DFT (r2SCAN) gives an O atom (bonded to 2 In and 2 Zn; 2.81 Å from the defect) at interstitial H (charge +1; as a hydroxyl; nearest metals Zn at 2.4 Å, Zn at 2.5 Å, Zn at 2.5 Å, In at 2.6 Å and In at 3.0 Å) in amorphous InGaZnO_x (In/Ga/Zn molar ratio 2/1/2) (remark: not checked against measurements; a learned potential made the glass; includes a lasting rearrangement of the glass; without the cell's charged background, about 0.2 eV higher per unit of positive charge; with the core hole its sign may differ) an initial-state O 1s binding-energy shift (relative to its element's mean in the defect-free film) of -0.19 eV and an initial-state O 1s binding-energy shift (relative to the same atom without the defect) of 0.10 eV.
DFT (r2SCAN) gives an O atom (bonded to 2 In, 1 Ga and 1 Zn; 3.90 Å from the defect) at interstitial H (charge -1; as H on metal; nearest metals Ga at 1.6 Å, In at 2.1 Å, In at 2.9 Å, Zn at 3.4 Å and Ga at 3.7 Å) in amorphous InGaZnO_x (In/Ga/Zn molar ratio 2/1/3) (remark: not checked against measurements; a learned potential made the glass; usually not the lowest form at this charge; includes a lasting rearrangement of the glass; without the cell's charged background, about 0.2 eV higher per unit of positive charge; with the core hole its sign may differ) an initial-state O 1s binding-energy shift (relative to its element's mean in the defect-free film) of -0.34 eV and an initial-state O 1s binding-energy shift (relative to the same atom without the defect) of -0.04 eV.
DFT (r2SCAN) predicts that an O atom (bonded to 3 In and 1 Ga; 3.12 Å from the defect) at an O vacancy holding one H (charge +1; as H on metal; the missing O was bonded to 4 In; nearest metals In at 2.0 Å, In at 2.3 Å, In at 2.4 Å, In at 2.5 Å and In at 3.3 Å) in amorphous In-Ga-O with In:Ga = 2:1 (remark: not checked against measurements; a learned potential made the glass; includes a lasting rearrangement of the glass; without the cell's charged background, about 0.2 eV higher per unit of positive charge; with the core hole its sign may differ) has an initial-state O 1s binding-energy shift (relative to its element's mean in the defect-free film) of 0.38 eV and an initial-state O 1s binding-energy shift (relative to the same atom without the defect) of -0.04 eV.
DFT (r2SCAN) gives an O atom (bonded to 3 In; 2.93 Å from the defect) at an O vacancy with one H 2.6 Å away (charge -1; as H on metal; the missing O was bonded to 3 In; the metals nearest to the vacant site are In at 1.7 Å, In at 1.8 Å, In at 2.3 Å, In at 3.1 Å and Ga at 3.4 Å) in amorphous InGaZnO_x (In/Ga/Zn molar ratio 2/1/1) (remark: not checked against measurements; a learned potential made the glass; it may ionize in a larger cell; metals trap two of the electrons, and in HSE06 such forms are almost never as stable as charge +1; without the cell's charged background, about 0.2 eV higher per unit of positive charge; with the core hole its sign may differ) an initial-state O 1s binding-energy shift (relative to its element's mean in the defect-free film) of 0.25 eV and an initial-state O 1s binding-energy shift (relative to the same atom without the defect) of 0.17 eV.
DFT (r2SCAN) predicts that an O atom (bonded to 3 In; 3.49 Å from the defect) at an O vacancy (charge +2; the missing O was bonded to 3 In; nearest metals In at 1.9 Å, In at 2.1 Å, In at 3.0 Å, In at 3.6 Å and In at 3.7 Å) in amorphous In-Zn-O with In:Zn = 5:1 (remark: not checked against measurements; a learned potential made the glass; includes a lasting rearrangement of the glass; without the cell's charged background, about 0.2 eV higher per unit of positive charge; with the core hole its sign may differ) has an initial-state O 1s binding-energy shift (relative to its element's mean in the defect-free film) of -0.33 eV and an initial-state O 1s binding-energy shift (relative to the same atom without the defect) of -0.20 eV.
DFT (r2SCAN) predicts that an O atom (bonded to 3 Ga; 3.73 Å from the defect) at interstitial H (charge -1; as a hydroxyl; nearest metals Ga at 2.3 Å, Ga at 2.5 Å, Ga at 2.6 Å, Zn at 2.7 Å and Ga at 2.9 Å) in amorphous Ga-Zn oxide (Ga:Zn = 5:1) (remark: not checked against measurements; a learned potential made the glass; metals trap two of the electrons; without the cell's charged background, about 0.2 eV higher per unit of positive charge; with the core hole its sign may differ) has an initial-state O 1s binding-energy shift (relative to its element's mean in the defect-free film) of 0.02 eV and an initial-state O 1s binding-energy shift (relative to the same atom without the defect) of -0.05 eV.
DFT (r2SCAN) gives an O atom (bonded to 2 In and 1 Ga; 2.96 Å from the defect) at an O vacancy with one H 3.7 Å away (charge -1; as H on metal; the missing O was bonded to 1 In and 2 Ga; the metals nearest to the vacant site are In at 1.5 Å, In at 2.0 Å, In at 2.4 Å, In at 3.3 Å and Ga at 3.3 Å) in amorphous In-Ga oxide (In:Ga = 1:1) (remark: not checked against measurements; a learned potential made the glass; it may ionize in a larger cell; metals trap two of the electrons, and in HSE06 such forms are almost never as stable as charge +1; without the cell's charged background, about 0.2 eV higher per unit of positive charge; with the core hole its sign may differ) an initial-state O 1s binding-energy shift (relative to its element's mean in the defect-free film) of -0.23 eV and an initial-state O 1s binding-energy shift (relative to the same atom without the defect) of -0.04 eV.
DFT (r2SCAN) predicts that an O atom (bonded to 3 In and 1 Zn; 2.99 Å from the defect) at interstitial H (charge -1; as H on metal; nearest metals In at 1.9 Å, In at 2.0 Å, Zn at 2.3 Å, Zn at 2.8 Å and In at 3.2 Å) in amorphous InGaZnO_x (In/Ga/Zn molar ratio 3/1/2) (remark: not checked against measurements; a learned potential made the glass; usually not the lowest form at this charge; without the cell's charged background, about 0.2 eV higher per unit of positive charge; with the core hole its sign may differ) has an initial-state O 1s binding-energy shift (relative to its element's mean in the defect-free film) of -0.19 eV and an initial-state O 1s binding-energy shift (relative to the same atom without the defect) of -0.04 eV.